Computed values

r²SCAN run on ordered Ga0.4Al0.6As, (100)-oriented film, approximately 8 Å thick, {110} in cubic notation, with antimony replacing the outermost arsenic finished: EA = 3.99 eV
PBE run on ordered Ga0.5Al0.5P [P3m1, #156], neutral missing Ga atom, 36-atom simulation cell finished: total spin moment per cell = 1.073 μB, largest on-site spin moment = 0.173 μB